DFT results

Ga-Zn-O in the amorphous phase (Ga:Zn at. ratio 5:1), Ga atom (bonded to 4 O; to 5 O without the defect; 2.14 Å from the defect) at an O vacancy (charge +2; the missing O was bonded to 4 Ga; nearest metals Ga at 1.9 Å, Ga at 2.1 Å, Ga at 2.2 Å, Ga at 2.4 Å and Ga at 3.6 Å) | LAK on r2SCAN geometries (remark: such values missed their lab check; a learned potential made the glass) | ⁷¹Ga NMR quadrupolar coupling parameter C_Q 14.4 MHz
amorphous indium gallium zinc oxide with an atomic ratio of In:Ga:Zn = 2:3:1, Ga atom (neighbours O at 1.79, 1.87 and 1.87 Å; H at 1.60 Å; nearest metal In at 3.04 Å; 1.6 Å from the defect) at an O vacancy holding one H (charge +1; as H on metal; the missing O was bonded to 2 In and 1 Ga; nearest metals Ga at 1.7 Å, In at 2.1 Å, In at 3.3 Å, In at 3.5 Å and Ga at 3.6 Å) | HSE06 on r2SCAN geometries (remark: such values missed their lab check; a learned potential made the glass) | ⁷¹Ga NMR quadrupolar coupling parameter C_Q -22.3 MHz | electric-field-gradient (EFG) asymmetry η 0.71